First-principles data

crystal; symmetry; functional; remark; formation energy [eV/atom]; measured
ε-InSe; -; LDA; doubtful: it includes the strain energy of another functional's geometry; -0.47; InSe (phase not stated): formation enthalpy -28 kcal/mol (298 K)
MoReS4; #51; LDA; doubtful: it includes the strain energy of another functional's geometry; -0.79; -
YNbO4; P2/c; GGA-PBEsol; -; -3.30; -
VOCl; #59; rev-vdW-DF2; -; -1.97; formation enthalpy -602.5 kJ/mol (298 K)
Al4InGa3N8; #81; MACE-MPA-0 (machine-learned potential); -; -0.90; -
Hf2Ti4SiGeO16; I222; GGA-PBEsol; -; -3.01; -
Hf2SnPbSi4O16; #44; GGA-PBEsol; doubtful: it includes the strain energy of another functional's geometry; -2.47; -
Ca4I5Br3; #8; r²SCAN; -; -2.14; -